Q: What does PBEsol with a finer k-mesh on r2SCAN+rVV10 geometries give for the Pt(001)/P4mm-PbTiO3(001)/Pt(001) junction in short circuit (9 cation planes thick, ending in PbO, fcc Pt strained to fit the film, abrupt single-domain model) (remark: the same calculation in HSE06 missed its lab check; the film is so thin that its interfaces distort its middle)?
A: The n-type Schottky barrier with polarisation pointing away from the interface is 1.08 eV, the Φn (P pointing toward the interface) is 0.82 eV, the hole barrier height for polarization directed away from the interface is 0.59 eV and the φBp at the interface where P points from the film into the electrode is 0.85 eV.

Q: What does RPBE on rescaled r2SCAN geometries give for an excess nitrogen atom in a-TaN (single-cell value without ZPE, topmost saddle of the optimal percolation path, neighbors Ta (1.93 Å), Ta (1.97 Å), Ta (1.98 Å)) (remark: not checked against measurements; exchange with the host's own atoms wasn't searched, and may be easier; for H in metallic glasses such barriers are mostly above the measured ones; a learned potential made the glass)?
A: The per-atom permeation barrier relative to gaseous N2 is 1.57 eV and the Ea for diffusion is 2.95 eV.

Q: What does DFT-r2SCAN give for an O atom (bonded to 1 Ga and 3 Zn; 2.48 Å from the defect) at an O vacancy (charge 0; the missing O was bonded to 1 Ga and 3 Zn; nearest metals Zn at 1.5 Å, Zn at 1.6 Å, Zn at 1.9 Å, Ga at 2.6 Å and Zn at 3.1 Å) in a-InGaZnO (In:Ga:Zn = 1:3:6) (remark: such values missed their lab check; a learned potential made the glass; includes a lasting rearrangement of the glass; the sign means little, as η is near 1)?
A: The ¹⁷O quadrupole coupling C_Q (eQV_zz/h) is 2.16 MHz and the EFG asymmetry parameter η is 1.

Task: estimate the DFT-HSE06 result for C in an interstitial position in monoclinic arsenic telluride (remark: a charge may not be stable; a lower state may be missing; spin-orbit coupling matters here, and is left out; this method missed its lab check).
Answer: trap level Et − Ev (2+/4+) 0.19 eV, trap depth Ec − Et (2+/4+) 0.57 eV, trap level Et − Ev (1+/2+) 0.24 eV and trap depth Ec − Et (1+/2+) 0.52 eV

Q: What does LAK on r2SCAN geometries give for a Ga atom (bonded to 4 O; 3.19 Å from the defect) at interstitial H (charge -1; as H on metal; nearest metals In at 1.8 Å, Ga at 2.2 Å, Ga at 2.7 Å, Zn at 3.1 Å and In at 3.1 Å) in a-InGaZnO (In:Ga:Zn = 1:2:1) (remark: such values missed their lab check; a learned potential made the glass; usually not the lowest form at this charge)?
A: The ⁷¹Ga QCC (C_Q) is -18.0 MHz.

Task: estimate the DFT-r2SCAN result for cleavage through a sheet of Ta on Al sites in the (111) plane of Al [Fm-3m] (3.63 Ta per nm² or 1 per 4 primitive cells of the plane, neutral cell, cut between atomic planes 2.30 Å apart, with Ta on the relaxed surface after cleaving).
Answer: partial charge on tantalum from Bader analysis -0.92 e, closest Ta-Al contact 2.719 angstrom and signed perpendicular distance Δz of Ta above the outermost atom of the host -0.27 angstrom

Q: What does DFT-r2SCAN give for an O atom (bonded to 2 In and 2 Zn; 3.12 Å from the defect) at an O vacancy holding one H (charge +1; as H on metal; the missing O was bonded to 2 In and 1 Zn; nearest metals In at 2.0 Å, Zn at 2.1 Å, In at 2.2 Å, In at 3.1 Å and Zn at 3.7 Å) in amorphous InZnO_x (In/Zn = 1/1) (remark: not checked against measurements; a learned potential made the glass; without the cell's charged background, about 0.2 eV higher per unit of positive charge; with the core hole its sign may differ)?
A: The O 1s binding energy shift in the initial-state approximation, relative to the O mean in the pristine film is 0.47 eV and the defect-induced initial-state shift in the O 1s binding energy of the same atom is -0.06 eV.

Q: What does CCSD(T)//ωB97X-D3(BJ) give for the reaction ZnClBr(g) + e⁻ → ZnCl⁻(g) + Br(g) (remark: not checked against measurements)?
A: The Eth (thermochemical, 0 K) is 1.79 eV.